Computed values

With HSE06 on r²SCAN geometries, we obtain for a Ga atom (neighbours O at 1.88, 1.95 and 1.98 Å; nearest metal Ga at 3.16 Å; 1.7 Å from the defect) with the most spin in its sphere at an O vacancy holding one H (charge 0; as H on metal; the missing O was bonded to 3 Ga; nearest metals Ga at 1.7 Å, Ga at 2.5 Å, Ga at 2.7 Å, Ga at 3.2 Å and Ga at 3.7 Å) in amorphous Ga₂O₃ (remark: not checked against measurements; a learned potential made the glass; this method's Ga and In couplings were 30 to 70% too small in two measured radicals; the isotropic part lacks core polarization; this form is never the stable one in HSE06) an isotropic ⁶⁹Ga hyperfine coupling of 4952 MHz, a principal ⁶⁹Ga hyperfine value (smallest in size) of 4875 MHz, a principal ⁶⁹Ga hyperfine value (middle in size) of 4875 MHz and a principal ⁶⁹Ga hyperfine value (largest in size) of 5105 MHz.

Calculations on a Ga atom (neighbours O at 1.85, 1.85, 1.85 and 1.90 Å; nearest metal In at 2.95 Å; 2.27 Å from the defect) at an O vacancy with one H 3.9 Å away (charge 0; as H on metal; the missing O was bonded to 1 In and 2 Ga; the metals nearest to the vacant site are Ga at 1.8 Å, In at 1.8 Å, Ga at 2.3 Å, In at 3.3 Å and Ga at 3.5 Å) in a-InGaO (In:Ga = 1:5) with HSE06 on r²SCAN geometries (remark: not checked against measurements; a learned potential made the glass; this method's Ga and In couplings were 30 to 70% too small in two measured radicals; the isotropic part lacks core polarization; this form is never the stable one in HSE06) yield an isotropic ⁶⁹Ga hyperfine coupling of -24.9 MHz, a principal ⁶⁹Ga hyperfine value (smallest in size) of -20.0 MHz, a principal ⁶⁹Ga hyperfine value (middle in size) of -27.0 MHz and a principal ⁶⁹Ga hyperfine value (largest in size) of -27.5 MHz.